[DFT (PBEsol)] Ni2VPO7 in Cm, Cr substituting for Ni, 1 in 6: theoretical gap between filled and empty levels = 0.000 eV
[MS-PBEl] trigonal HfTiSe4 in P-3m1, In atom occupying a Hf lattice site (In_Hf), 1 in every 6 substituted: theoretical gap between filled and empty levels = 0.000 eV
[r2SCAN meta-GGA] tetragonal Ga2S2Te in I4_1md, P atom occupying a S lattice site (P_S), 1 in every 12 substituted: theoretical gap between filled and empty levels = 0.000 eV
[AM05] rhombohedral La3Mn2Sb3O14 in R-3m, Bi atom occupying a Sb lattice site (Bi_Sb), 1 in every 6 substituted: theoretical gap between filled and empty levels = 0.000 eV
[DFT (PBEsol)] monoclinic K2Li2PbO4 in C2/m: theoretical gap between filled and empty levels = 1.662 eV
[HSE06 hybrid DFT] weberite-type Ag2CoAlF7, O atom occupying a F lattice site (O_F) (next to 2 Co), 1 in every 28 substituted (remark: doubtful: two programs disagree under PBEsol): theoretical gap between filled and empty levels = 2.043 eV
[r2SCAN meta-GGA] tetragonal InTe in I4/mcm, Nb substituting for In (10-fold site), 1 in 16: theoretical gap between filled and empty levels = 0.000 eV
[DFT-LDA] rhombohedral CrRuFeGe in R3m: theoretical gap between filled and empty levels = 0.026 eV
[DFT (PBEsol)] rhombohedral In6PAs5 in R3, Ge atom occupying an As lattice site (Ge_As) (site 2 of 3), 1 in every 20 substituted: theoretical gap between filled and empty levels = 0.000 eV
[r2SCAN meta-GGA] monoclinic Ga4B3P7 in Cm, neutral missing P atom (V_P) (site 2 of 7), calculated in a cell of 42 atoms: theoretical gap between filled and empty levels = 0.000 eV
[LC-ωPBE] monoclinic Rb2KTlBr4 in P2/m, Te atom occupying a Br lattice site (Te_Br) (next to 2 K, 3 Rb and 1 Tl), 1 in every 16 substituted: theoretical gap between filled and empty levels = 6.430 eV, net spin moment of the cell = 1 μB, largest spin moment on one atom = 0.546 μB
[LMBJ] zinc-blende GaAs in F-43m, Sb substituting for Ga, 3.7% Sb: theoretical gap between filled and empty levels = 0.000 eV
[HSEsol] double perovskite Cs2NaTbCl6: theoretical gap between filled and empty levels = 6.202 eV, largest spin moment on one atom = 5.963 μB
[rVV10] tetragonal PbSn4STe4 in I4/mmm, Sb atom occupying a Sn lattice site (Sb_Sn) (next to 6 Te), 12.5% Sb doping: theoretical gap between filled and empty levels = 0.000 eV
[r2SCAN meta-GGA] tetragonal MnFe2Al in I4/mmm, Ag atom occupying a Mn lattice site (Ag_Mn), 1 in every 8 substituted (remark: doubtful: the moment doesn't fit the electron count, so bands are partly filled on this k-mesh): theoretical gap between filled and empty levels = 0.000 eV
[HSE06 hybrid DFT] Mg3Zn3S4Se2 in Cm: theoretical gap between filled and empty levels = 3.353 eV
[r2SCAN meta-GGA] monoclinic CaGa4O7 in C2/c, P atom occupying an O lattice site (P_O) (site 1 of 4), 1 in every 14 substituted: theoretical gap between filled and empty levels = 0.000 eV
[HSE06 hybrid DFT] trigonal Cd5ZnSe3Te3 in P3m1, Sb atom occupying a Te lattice site (Sb_Te) (site 2 of 3), 1 in every 9 substituted: theoretical gap between filled and empty levels = 0.000 eV
[DFT (PBEsol)] orthorhombic SnGeSi6 in Amm2: theoretical gap between filled and empty levels = 0.000 eV
[HSE06 hybrid DFT] trigonal In2AlPSb2 in P3m1, Cd atom occupying an In lattice site (Cd_In) (site 3 of 4), 1 in every 16 substituted: theoretical gap between filled and empty levels = 0.000 eV
[HSE06 hybrid DFT] monoclinic AgGaSTe in Cc, Ge atom occupying a Ga lattice site (Ge_Ga), 1 in every 8 substituted: theoretical gap between filled and empty levels = 0.000 eV
[DFT (PBEsol)] monoclinic Cd7ZnS2Se6 in Pm, As atom occupying a S lattice site (As_S) (next to 3 Cd and 1 Zn), 1 in every 4 substituted: theoretical gap between filled and empty levels = 0.000 eV
[M06-SX] trigonal Ga4Al2AsSb5 in P3m1, Sn atom occupying a Sb lattice site (Sn_Sb) (site 3 of 5), 1 in every 20 substituted: theoretical gap between filled and empty levels = 0.000 eV
[rev-vdW-DF2] monoclinic Nb2AsP in Cm, neutral missing Nb atom (V_Nb) (site 4 of 4), calculated in a cell of 24 atoms: theoretical gap between filled and empty levels = 0.000 eV
[HSE06 hybrid DFT] layered lithium niobite, Mn atom occupying a Nb lattice site (Mn_Nb), 1 in every 8 substituted: theoretical gap between filled and empty levels = 0.588 eV, net spin moment of the cell = 2 μB, largest spin moment on one atom = 3.916 μB
[AM05] CsK3Mg2Pb2 in Pm, Tl substituting for Pb (7-fold site), 12.5% Tl: theoretical gap between filled and empty levels = 0.000 eV
[B1WC] rock-salt cadmium selenide, Sr atom occupying a Cd lattice site (Sr_Cd), 1 in every 16 substituted (remark: doubtful: the run may have ended in a false, metastable or unconverged electronic or spin state): theoretical gap between filled and empty levels = 0.000 eV
[SCAN+rVV10] LaBr2 (lanthanum dibromide), ultrathin sheet: theoretical gap between filled and empty levels = 0.000 eV
[DFT-LDA] monoclinic InGaPAs in P2: theoretical gap between filled and empty levels = 0.175 eV
[HSE06 hybrid DFT] tetragonal Ga4AsSb3 in P-4m2, neutral Sb-on-Ga antisite defect (Sb_Ga) (next to 2 As and 2 Sb), calculated in a cell of 32 atoms: theoretical gap between filled and empty levels = 0.000 eV
[DFT-LDA] monoclinic Sn2Ge7Si3 in Cm, Al atom occupying a Sn lattice site (Al_Sn) (next to 3 Ge and 1 Si), 1 in every 6 substituted: theoretical gap between filled and empty levels = 0.000 eV
[DFT-LDA] cubic indium nitride, Cr atom occupying an In lattice site (Cr_In), 1 in every 16 substituted (remark: doubtful: the moment doesn't fit the electron count, so bands are partly filled on this k-mesh): theoretical gap between filled and empty levels = 0.000 eV